Computed values

- CoSi2 (Fm-3m), cleavage through a sheet of Re on Co sites in the (111) plane, fluorite-type structure, 2.05 Re per nm² or 1 per 4 primitive cells of the plane, neutral cell, cut between atomic planes 1.53 Å apart, with Si outermost on both sides: r2SCAN+rVV10 on r2SCAN geometries (remark: not checked against measurements) change in the rigid work of separation per Re atom (from the pure crystal's) -0.50 eV, peak traction (in rigid separation, estimated at r2SCAN's peak opening) 30.3 GPa, relative change in the peak traction (from the pure crystal's, estimated at r2SCAN's peak opening) -4.8 %